First-principles data

Q: What does transition-state theory on HSE06-D3(BJ)//r2SCAN+rVV10 give for the reaction OH* + aniline → NHPh* + H2O on model SiOCH: methylated a-SiO2, 2.8 Si-CH3 nm⁻², 1.4 OH nm⁻² (1.45 nm² cell, gas at 10 Pa) (remark: r2SCAN+rVV10 missed its lab check on sticking probabilities; one patch of a glass that a learned potential made; the slab may have a lower form; with estimated vibrations)?
A: The Arrhenius activation energy of the surface reaction starting from the adsorbed state at 250 °C is 1.73 eV, the log10 of the surface reaction rate constant relative to the adsorbed state, k in s⁻¹, T = 250 °C is -4.8, the common logarithm of the rate coefficient for the reverse process (per second) at 250 °C is 2.5 and the decadic logarithm of the reaction probability per incident molecule at 250 °C is -13.3.